First-principles data

Compound  Space group  Method  Remark  Result
ZrVS₄  P2/m  BEEF-vdW  doubtful: it relaxed to a cell whose proportions differ from the given one's by over 8%  DOS within ~0.2 eV of EF 0.528 states/eV per atom; spin polarization near EF 97.64 %; largest atomic spin magnetic moment 1.082 μ_B
LaPtNAs  P4/nmm  LDA  -  DOS within ~0.2 eV of EF 0.440 states/eV per atom